Computed values

fluorinated monoclinic HfO2(-111), with 18.3 F per nm², C atom (bonded to O and 2 C; one of 2 alike) of intact adsorbed hexafluoroacetylacetone (enol), coverage 0.76 per nm² by r2SCAN+rVV10 (remark: the surface is metastable, as it has a lower form; a bond of the surface opens) => C–O bond length 1.29 Å, d$_{min}$(C–C) 1.37 Å, longest C–C bond 1.53 Å, Δz above the uppermost heavy atom of the adsorbate-free surface 2.0 Å
quartz (silicon dioxide) in P3$_2$21, no. 154, aluminum-on-silicon substitution next to a carbon-on-silicon substitution, charge -1, C1 symmetry by r²SCAN => d$_{min}$(C–O) at the defect 1.323 Å, total spin moment m$_{spin}$ 0 μB
bare Ir(111), C atom (in C6H5CoO; bonded to O and Co, and to Ir of the surface) of the adsorbed product of the step CoCp(CO)2 → Co(C5H5)(CO)* + CO*, coverage 0.98 per nm² by r2SCAN+rVV10 (remark: the product may have lower forms) => C–O bond length 1.18 Å, C–Co bond length 1.92 Å, C–Ir bond length to the surface 1.96 Å, Δz above the uppermost heavy atom of the adsorbate-free surface 2.1 Å